Ru2VGa (space group I4/mmm) by r2SCAN meta-GGA => net magnetization 0.00 μB/atom
orthorhombic Rb2LiVO4 (space group Cmc2_1) by DFT (PBE) => ΔE_f -2.25 eV per atom